Computed values

DFT-r2SCAN gives V2W2C3 [C2/m, #12] (on the lattice of V2Cr2C3) a mean nearest-neighbour distance of 1.938 Å and an average W-site bond length (4 nearest neighbors) of 2.064 Å. DFT-r2SCAN gives Au3BiSe4 [I-42m, #121] (on the lattice of Ag3BiSe4) a mean nearest-neighbour distance of 2.613 Å and an average Au-site bond length (4 nearest neighbors) of 2.586 Å. DFT-HSE06 predicts that Zn2Sb2O7 [C2/m, #12] (+2.4% uniaxial strain along [001], other dimensions held) has a mean nearest-neighbour distance of 1.933 Å, a minimum distance from Sb to its nearest neighbors of 1.902 Å and a longest Sb bond length in the first coordination shell of 2.015 Å. DFT-HSE06 predicts that C40 MoSi2 (-1.5% uniaxial strain along [11-20], other dimensions held) has a mean nearest-neighbour distance of 2.538 Å, a minimum distance from Si to its nearest neighbors of 2.533 Å and a longest Si bond length in the first coordination shell of 2.662 Å. DFT-r2SCAN gives Hg5ZnSe5Te [P3] (on the lattice of Cd5ZnSe5Te) a mean nearest-neighbour distance of 2.590 Å and an average Hg-site bond length (4 nearest neighbors) of 2.696 Å. DFT-PBEsol predicts that TaHf7 [I4/mmm, #139] (on the lattice of TaNb7) has a mean nearest-neighbour distance of 2.817 Å and an average Hf-site bond length (8 nearest neighbors) of 2.839 Å. DFT-PBEsol gives CoPdSn6 [R-3, #148] (on the lattice of CoCuSn6) a mean nearest-neighbour distance of 2.489 Å and an average Pd-site bond length (6 nearest neighbors) of 2.651 Å. DFT-r2SCAN predicts that La2Cr2C3 [C2/m] (on the lattice of La2Mo2C3) has a mean nearest-neighbour distance of 2.181 Å and an average Cr-site bond length (4 nearest neighbors) of 2.027 Å. DFT-r2SCAN gives TiCu2Ga5 [I4/mmm, #139] (+1% biaxial strain in the (001) plane, other dimensions held) a mean nearest-neighbour distance of 2.635 Å, a minimum distance from Cu to its nearest neighbors of 2.600 Å and a longest Cu bond length in the first coordination shell of 2.740 Å. DFT-PBEsol predicts that Cd6SnSSe6 [R3m, #160] (on the lattice of Pb6SnSSe6) has a mean nearest-neighbour distance of 2.652 Å and an average Cd-site bond length (6 nearest neighbors) of 3.091 Å. DFT-r2SCAN predicts that Ag6AsPO8 [R3, #146] (-4.5% biaxial strain in the (10-10) plane, other dimensions held) has a mean nearest-neighbour distance of 1.841 Å, a minimum distance from Ag to its nearest neighbors of 2.167 Å and a longest Ag bond length in the first coordination shell of 2.464 Å. DFT-PBEsol predicts that HgGeS [C2/m, #12] (on the lattice of HgGeSe) has a mean nearest-neighbour distance of 2.630 Å and an average S-site bond length (5 nearest neighbors) of 2.723 Å. DFT-r2SCAN predicts that Au4TeSe5 [I4/m, #87] (on the lattice of Ag4TeSe5) has a mean nearest-neighbour distance of 2.717 Å and an average Au-site bond length (6 nearest neighbors) of 2.776 Å. DFT-PBEsol predicts that FeMn3Ni3 [P1, #1] (on the lattice of FeMn3Pd3) has a mean nearest-neighbour distance of 2.545 Å and an average Ni-site bond length (12 nearest neighbors) of 2.636 Å. DFT-PBEsol predicts that NaCl-type PuSb (+2.25% biaxial strain in the (001) plane, other dimensions held) has a mean nearest-neighbour distance of 3.067 Å, a minimum distance from Sb to its nearest neighbors of 3.067 Å and a longest Sb bond length in the first coordination shell of 3.136 Å. DFT-r2SCAN gives BaCaTe2 [P4/mmm, #123] (on the lattice of BaSrTe2) a mean nearest-neighbour distance of 3.450 Å and an average Ca-site bond length (6 nearest neighbors) of 3.451 Å. DFT-r2SCAN predicts that Hg4ZnSe2Te3 [R3m, #160] (+4.5% shear strain between [0001] and [1-100]) has a mean nearest-neighbour distance of 2.715 Å, a minimum distance from Hg to its nearest neighbors of 2.662 Å and a longest Hg bond length in the first coordination shell of 2.818 Å. DFT-r2SCAN gives Mo4Co3Pt3 [P3m1, #156] (on the lattice of Mo4Co3Ni3) a mean nearest-neighbour distance of 2.548 Å and an average Pt-site bond length (12 nearest neighbors) of 2.626 Å. HSE06+D3 gives 1T-HfSe2 [P-3m1] (+2.25% shear strain between [11-20] and [1-100]) a mean nearest-neighbour distance of 2.650 Å, a minimum distance from Hf to its nearest neighbors of 2.650 Å and a longest Hf bond length in the first coordination shell of 2.670 Å. DFT-r2SCAN predicts that Ti2VRuN4 [P-6m2] (on the lattice of Ti2ZrRuN4) has a mean nearest-neighbour distance of 2.127 Å and an average V-site bond length (6 nearest neighbors) of 2.149 Å. DFT-r2SCAN predicts that CoRhNi10 [I4/mmm, #139] (+0.75% shear strain between [001] and [110]) has a mean nearest-neighbour distance of 2.460 Å, a minimum distance from Co to its nearest neighbors of 2.484 Å and a longest Co bond length in the first coordination shell of 2.552 Å. DFT-r2SCAN gives RuPdGe2Si2 [R-3m, #166] (on the lattice of RuNiGe2Si2) a mean nearest-neighbour distance of 2.436 Å and an average Pd-site bond length (8 nearest neighbors) of 2.451 Å. DFT-PBEsol predicts that NbCo6Cu5 [Cmmm, #65] (on the lattice of NbCo6Al5) has a mean nearest-neighbour distance of 2.450 Å and an average distance from the Cu site to its first coordination shell of 2.567 Å. r²SCAN+rVV10 gives W2CrSe4Te2 [P3m1, #156] (+1.5% biaxial strain in the (0001) plane, other dimensions held) a mean nearest-neighbour distance of 2.572 Å, a minimum distance from Cr to its nearest neighbors of 2.605 Å and a longest Cr bond length in the first coordination shell of 2.605 Å.